Simulation summary

Task: estimate the HSE06 result for a (001) slab of TiCoAl (Cmcm) (10.0 Å film).
Answer: electron work function 4.11 eV

Task: estimate the r²SCAN result for a neutral oxygen vacancy (next to 2 Ta and 1 V) in VTaO4 (I41md) (36-atom cell).
Answer: net spin magnetisation per cell 14 Bohr magnetons and largest atomic spin magnetic moment 1.842 Bohr magnetons

Task: estimate the WC result for a (100) slab of Pd7GaAs2 (I4/mmm) (5.9 Å film).
Answer: N(E) within ~0.2 eV of EF 0.423 states/eV per atom

Q: What does r²SCAN give for Ti substituting for Hf (site 2 of 2) in Hf2Pt3Ni3 (P63/mmc) (1 in 12)?
A: The substitution energy is 0.54 eV.

Task: estimate the PBEsol result for the (010) surface of Fe5PtPdNi3 (Amm2) (3.6 Å film).
Answer: net magnetic moment μ 1.79 μB/atom

Q: What does HSE06 give for a (101) slab of Sc2HfRu3 (P4/mmm) (12.1 Å film)?
A: The electron work function is 3.48 eV.

Task: estimate the HSE06 result for Ga8Sb7P (P3m1).
Answer: atomic volume 27.7 Å³ per atom

Q: What does PBEsol give for Pd3RhNi (Cm)?
A: The net magnetic moment μ is 0.47 μB/atom.

Q: What does r²SCAN give for a neutral Ag-on-Cu antisite (12-fold site) in AgCu5P (P4/mmm) (28-atom cell, from the pure elements)?
A: The formation energy E_f is 0.15 eV.

Task: estimate the BLYP result for a neutral C interstitial in Ca8As5Se (I-4) (28-atom cell).
Answer: N(E) within ~0.4 eV of EF 0.206 states/eV per atom

Task: estimate the PET-OMAD-S (machine-learned potential) result for a neutral phosphorus vacancy (next to 6 Hf and 3 Ti) in HfTiP (P31m) (27-atom cell, from the pure elements).
Answer: formation energy E_f 4.69 eV

Task: estimate the PBEsol result for a (10-11) slab of FePt4 (R-3m) (4.7 Å film).
Answer: net magnetic moment μ 0.76 μB/atom

Q: What does HISS give for a (010) slab of CoCu2Al4 (Cm) (4.1 Å film) (remark: doubtful)?
A: The spin polarization P close to the Fermi level is 26.54 %.

Task: estimate the HSE06 result for a (010) slab of GeSiC (Cm) (9.9 Å film) (remark: doubtful: it includes the strain energy of another functional's geometry).
Answer: γ_surf 1.21 J m-2

Task: estimate the mBEEF result for the (001) surface of InAlTe3 (P21/c) (11.1 Å film).
Answer: E_vac − E_VBM 5.66 eV

Task: estimate the r²SCAN result for tantalum-site scandium in TaW4Mo (P21/m) (1 in 4).
Answer: a-axis length 5.511 angstrom, b-axis length 4.504 angstrom, lattice parameter c 7.825 angstrom, mean dopant-site bond length (CN = 8) 2.802 angstrom and ΔV/V (per-atom volumes) 0.237 %

Task: estimate the PBEsol result for a neutral rubidium vacancy in Rb2NiBr4Cl2 (I4/mmm) (36-atom cell, from the pure elements).
Answer: formation energy E_f 4.54 eV

Task: estimate the HSE06 result for iridium-site zinc in A15 Cr3Ir (1 in 8).
Answer: N(E) within ~0.4 eV of EF 0.742 states/eV per atom

Q: What does HSE12s give for ZrTi5Co4Si6 (Amm2)?
A: The atomic volume is 13.5 Å³ per atom.

Task: estimate the r²SCAN result for the (100) surface of La5IrGa2 (Pbam) (15.8 Å film).
Answer: mean nearest-neighbour distance 2.969 angstrom, film thickness measured between the outermost atomic centers 15.01 angstrom and minimum nearest-neighbour distance 2.669 angstrom

Q: What does r²SCAN give for a (010) thin film of LuNi (about 8 Å thick)?
A: The electron work function is 3.70 eV.

Task: estimate the mTASK result for a (010) slab of TiRuSi (Pnma) (3.9 Å film).
Answer: electron work function 3.72 eV

Task: estimate the r2SCAN+SOC result for a (11-20) slab of AgGaTe2 (R3m) (8.9 Å film).
Answer: E_vac − E_VBM 5.17 eV

Task: estimate the r²SCAN result for a neutral P interstitial in Sr2NiCuP2 (P-6m2) (24-atom cell, from the pure elements).
Answer: formation energy E_f 0.70 eV